amorphous-phase InGaZnO4, O atom (bonded to 1 In, 1 Ga and 2 Zn at 1.84 to 2.29 Å), defect-free, melt-quenched sample 7 by HSE06 on r2SCAN geometries (remark: such values missed their lab check; a learned potential made the glass) => quadrupole coupling C_Q of ¹⁷O -2.78 MHz
amorphous phase of In-Ga-Zn-O with 4:2:3 cation stoichiometry, O atom (bonded to 2 In and 2 Ga at 1.85 to 2.29 Å), defect-free, melt-quenched sample 4 by HSE06 on r2SCAN geometries (remark: such values missed their lab check; a learned potential made the glass) => quadrupole coupling C_Q of ¹⁷O 3.04 MHz
amorphous phase of In-Ga-Zn-O with 2:1:1 cation stoichiometry, O atom (bonded to 2 In and 2 Ga at 1.91 to 2.40 Å), defect-free, melt-quenched sample 4 by LAK on r2SCAN geometries (remark: such values missed their lab check; a learned potential made the glass) => quadrupole coupling C_Q of ¹⁷O 1.08 MHz
amorphous-phase Ga2O3, O atom (bonded to 3 Ga; 1.80 Å from the defect) at an O vacancy holding two H (charge +2; as one H on metal and a hydroxyl; the missing O was bonded to 3 Ga; nearest metals Ga at 1.8 Å, Ga at 1.8 Å, Ga at 2.6 Å, Ga at 3.1 Å and Ga at 3.5 Å) by DFT-r2SCAN (remark: such values missed their lab check; a learned potential made the glass; the sign means little, as η is near 1) => quadrupole coupling C_Q of ¹⁷O 3.92 MHz, field-gradient asymmetry η 0.95